Formula  Symmetry  Case  Theory  Remark  Work function [eV]
GdTe3  -  I_Te (6-fold site) in a sheet, substituted fraction x = 1/24  GGA-PBEsol  doubtful  4.86
Hf2Zr3Rh3  Immm, No. 71  (100) surface, 8.5 Å thick film  HSE06  -  3.79
Ta2Mo3  R-3m, No. 166  (0001) surface, 18.5 Å thick film  optB86b-vdW  -  4.07
Bi3Te4  -  I substituting for Te (6-fold site) in a sheet, 6.25% I  r²SCAN  -  4.37